DFT results

When gaseous RuCl3Br (name: bromotrichlororuthenium) is calculated with ωB97M-V//ωB97X-D3(BJ), the Ru 4d share of the extra electron's orbital in the relaxed anion is 83 %, the Ru 5s share of the extra electron's orbital in the relaxed anion is 10 %, the Cl 3p share of the extra electron's orbital in the relaxed anion is 5 % and the root-mean-square radius of the extra electron's orbital in the relaxed anion is 1.2 Å.
We ran ωB97M-V//ωB97X-D3(BJ) on gaseous RuCl(OH) (name: chloro(hydroxo)ruthenium) and found that its Ru 4d share of the extra electron's orbital in the relaxed anion is 49 %, its Ru 5s share of the extra electron's orbital in the relaxed anion is 45 % and its root-mean-square radius of the extra electron's orbital in the relaxed anion is 1.7 Å.
We ran ωB97M-V//ωB97X-D3(BJ) on gaseous RuI2(CO) (name: carbonyldiiodoruthenium) and found that its Ru 4d share of the extra electron's orbital in the relaxed anion is 82 %, its Ru 5s share of the extra electron's orbital in the relaxed anion is 13 % and its root-mean-square radius of the extra electron's orbital in the relaxed anion is 1.3 Å.
When gaseous RuCp(CO)2 (name: dicarbonyl(cyclopentadienyl)ruthenium) is calculated with ωB97M-V//ωB97X-D3(BJ), the Ru 4d share of the extra electron's orbital in the relaxed anion is 78 %, the Ru 5s share of the extra electron's orbital in the relaxed anion is 11 %, the C 2p share of the extra electron's orbital in the relaxed anion is 7 % and the root-mean-square radius of the extra electron's orbital in the relaxed anion is 1.4 Å.
We ran ωB97M-V//ωB97X-D3(BJ) on gaseous RuO2F (name: fluorodioxoruthenium) and found that its Ru 4d share of the extra electron's orbital in the relaxed anion is 72 %, its O 2p share of the extra electron's orbital in the relaxed anion is 17 %, its F 2p share of the extra electron's orbital in the relaxed anion is 9 % and its root-mean-square radius of the extra electron's orbital in the relaxed anion is 1.3 Å.
When gaseous RuH2(PF3)3 (name: dihydridotris(trifluorophosphine)ruthenium) is calculated with ωB97M-V//ωB97X-D3(BJ), the Ru 4d share of the extra electron's orbital in the relaxed anion is 41 %, the P 3p share of the extra electron's orbital in the relaxed anion is 19 %, the P 3s share of the extra electron's orbital in the relaxed anion is 14 %, the F 2p share of the extra electron's orbital in the relaxed anion is 6 %, the Ru 5s share of the extra electron's orbital in the relaxed anion is 6 % and the H 1s share of the extra electron's orbital in the relaxed anion is 5 %.
When gaseous Ru(CO)(PH3) (name: carbonyl(phosphine)ruthenium) is calculated with ωB97M-V//ωB97X-D3(BJ), the Ru 4d share of the extra electron's orbital in the relaxed anion is 50 %, the Ru 5s share of the extra electron's orbital in the relaxed anion is 43 % and the root-mean-square radius of the extra electron's orbital in the relaxed anion is 1.9 Å.
When gaseous RuO2H2 (name: dihydridodioxoruthenium) is calculated with ωB97M-V//ωB97X-D3(BJ), the Ru 4d share of the extra electron's orbital in the relaxed anion is 50 %, the O 2p share of the extra electron's orbital in the relaxed anion is 48 % and the root-mean-square radius of the extra electron's orbital in the relaxed anion is 1.4 Å.
We ran ωB97M-V//ωB97X-D3(BJ) on gaseous RuF3(OH) (name: trifluoro(hydroxo)ruthenium) and found that its Ru 4d share of the extra electron's orbital in the relaxed anion is 77 %, its Ru 5s share of the extra electron's orbital in the relaxed anion is 14 %, its F 2p share of the extra electron's orbital in the relaxed anion is 5 % and its root-mean-square radius of the extra electron's orbital in the relaxed anion is 1.2 Å.
We ran ωB97M-V//ωB97X-D3(BJ) on gaseous RuBr2(CO) (name: dibromo(carbonyl)ruthenium) and found that its Ru 4d share of the extra electron's orbital in the relaxed anion is 81 %, its Ru 5s share of the extra electron's orbital in the relaxed anion is 14 % and its root-mean-square radius of the extra electron's orbital in the relaxed anion is 1.3 Å.
When gaseous RuOF2 (name: difluorooxoruthenium) is calculated with ωB97M-V//ωB97X-D3(BJ), the Ru 4d share of the extra electron's orbital in the relaxed anion is 76 %, the Ru 5s share of the extra electron's orbital in the relaxed anion is 16 %, the F 2p share of the extra electron's orbital in the relaxed anion is 4 % and the root-mean-square radius of the extra electron's orbital in the relaxed anion is 1.3 Å.
We ran ωB97M-V//ωB97X-D3(BJ) on gaseous Ru(allyl)I (name: (allyl)iodoruthenium) and found that its Ru 4d share of the extra electron's orbital in the relaxed anion is 98 % and its root-mean-square radius of the extra electron's orbital in the relaxed anion is 1.1 Å.
When gaseous RuCl2(CO)3 (name: tricarbonyldichlororuthenium) is calculated with ωB97M-V//ωB97X-D3(BJ), the Ru 4d share of the extra electron's orbital in the relaxed anion is 46 %, the C 2p share of the extra electron's orbital in the relaxed anion is 16 %, the C 2s share of the extra electron's orbital in the relaxed anion is 14 %, the Cl 3p share of the extra electron's orbital in the relaxed anion is 11 %, the O 2p share of the extra electron's orbital in the relaxed anion is 7 % and the share of the extra electron's orbital in the relaxed anion that lies outside the free atoms' occupied shells is 5 %.
When gaseous RuF6 (name: ruthenium hexafluoride) is calculated with ωB97M-V//ωB97X-D3(BJ), the Ru 4d share of the extra electron's orbital in the relaxed anion is 51 %, the F 2p share of the extra electron's orbital in the relaxed anion is 46 % and the root-mean-square radius of the extra electron's orbital in the relaxed anion is 1.4 Å.
We ran ωB97M-V//ωB97X-D3(BJ) on gaseous RuOBr2 (name: dibromooxoruthenium) and found that its Ru 4d share of the extra electron's orbital in the relaxed anion is 65 %, its O 2p share of the extra electron's orbital in the relaxed anion is 26 %, its Br 4p share of the extra electron's orbital in the relaxed anion is 6 % and its root-mean-square radius of the extra electron's orbital in the relaxed anion is 1.4 Å.
When gaseous RuBr(CO)4 (name: bromotetracarbonylruthenium) is calculated with ωB97M-V//ωB97X-D3(BJ), the Ru 4d share of the extra electron's orbital in the relaxed anion is 47 %, the C 2p share of the extra electron's orbital in the relaxed anion is 19 %, the O 2p share of the extra electron's orbital in the relaxed anion is 13 %, the C 2s share of the extra electron's orbital in the relaxed anion is 10 %, the Br 4p share of the extra electron's orbital in the relaxed anion is 8 % and the root-mean-square radius of the extra electron's orbital in the relaxed anion is 1.9 Å.
We ran ωB97M-V//ωB97X-D3(BJ) on gaseous RuF4 (name: ruthenium tetrafluoride) and found that its Ru 4d share of the extra electron's orbital in the relaxed anion is 77 %, its Ru 5s share of the extra electron's orbital in the relaxed anion is 14 %, its F 2p share of the extra electron's orbital in the relaxed anion is 7 % and its root-mean-square radius of the extra electron's orbital in the relaxed anion is 1.2 Å.
We ran ωB97M-V//ωB97X-D3(BJ) on gaseous RuI2 (name: ruthenium diiodide) and found that its Ru 4d share of the extra electron's orbital in the relaxed anion is 64 %, its Ru 5s share of the extra electron's orbital in the relaxed anion is 28 %, its I 5p share of the extra electron's orbital in the relaxed anion is 7 % and its root-mean-square radius of the extra electron's orbital in the relaxed anion is 1.6 Å.
When gaseous Ru(tBu-dad) (name: (1,4-di-tert-butyl-1,4-diazabutadiene)ruthenium) is calculated with ωB97M-V//ωB97X-D3(BJ), the Ru 4d share of the extra electron's orbital in the relaxed anion is 84 %, the C 2p share of the extra electron's orbital in the relaxed anion is 7 %, the Ru 5s share of the extra electron's orbital in the relaxed anion is 4 %, the N 2p share of the extra electron's orbital in the relaxed anion is 4 % and the root-mean-square radius of the extra electron's orbital in the relaxed anion is 1.4 Å.
When gaseous RuCl2(NH2) (name: amidodichlororuthenium) is calculated with ωB97M-V//ωB97X-D3(BJ), the Ru 4d share of the extra electron's orbital in the relaxed anion is 80 %, the Cl 3p share of the extra electron's orbital in the relaxed anion is 11 %, the Ru 5s share of the extra electron's orbital in the relaxed anion is 5 % and the root-mean-square radius of the extra electron's orbital in the relaxed anion is 1.4 Å.
When gaseous Ru(allyl)2(CO) (name: bis(allyl)(carbonyl)ruthenium) is calculated with ωB97M-V//ωB97X-D3(BJ), the Ru 4d share of the extra electron's orbital in the relaxed anion is 54 %, the C 2p share of the extra electron's orbital in the relaxed anion is 18 %, the C 2s share of the extra electron's orbital in the relaxed anion is 14 %, the share of the extra electron's orbital in the relaxed anion that lies outside the free atoms' occupied shells is 10 % and the root-mean-square radius of the extra electron's orbital in the relaxed anion is 1.8 Å.
We ran ωB97M-V//ωB97X-D3(BJ) on gaseous RuF3(NH2) (name: amidotrifluororuthenium) and found that its Ru 4d share of the extra electron's orbital in the relaxed anion is 78 %, its Ru 5s share of the extra electron's orbital in the relaxed anion is 14 %, its F 2p share of the extra electron's orbital in the relaxed anion is 4 % and its root-mean-square radius of the extra electron's orbital in the relaxed anion is 1.2 Å.